DFT results

PBEsol+DMFT gives VMoSe3Te (P3m1) a largest long-lived d-shell local moment in the paramagnetic state of 0.656 μ_B, a largest instantaneous d-shell moment m_inst of 1.898 μ_B and a mass enhancement factor of 1.599.